Simulation summary

PtSiS (P213, no. 198)
functional: r2SCANh
calculated direct gap E_g^dir: 2.31 eV
ρ: 8.73 g/cm3
decomposition energy (negative if stable): 38 meV/atom